Crystal, Symmetry, Case, Functional, Average outward relaxation of the first-neighbor shell around the defect [Å], Largest host-atom relaxation distance [Å]
Fe3Ag, Pm-3m, "neutral Fe-on-Ag antisite, 32-atom cell", PBEsol, -0.050, 0.050
Hf2Ta2TiSe10, P3m1, "neutral selenium vacancy defect (site 9 of 10), 45-atom host supercell", PBE+D3(BJ), 0.371, 0.410
Si2GeC, P-4m2, "neutral silicon-on-germanium antisite defect, 32-atom host supercell", PBEsol, -0.039, 0.039
AlBN2, R3m, "neutral nitrogen vacancy defect (next to 1 Al and 3 B), 28-atom host supercell", r2SCAN, 0.113, 0.381